According to PBE0-D3(BJ), the gas-phase reaction Ga(mmp)3 → Ga(mmp)2 + mmp (mmp: 1-methoxy-2-methyl-2-propoxo) has a r$_{min}$(Ga–O), leaving ligand, reactant of 1.797 Å, a longest Ga-O(leaving ligand) distance in the reactant geometry of 2.960 Å, a cumulative Wiberg-Mayer bond order of the leaving ligand to the remaining fragment of 0.80, a relaxed force constant of the cleaved bond, before cleavage of 299 N/m, a q$_{Bader}$(leaving ligand) in the reactant of -0.68 e and a ΔE$_{elec}$ for dissociation into unrelaxed fragments of 410 kJ/mol.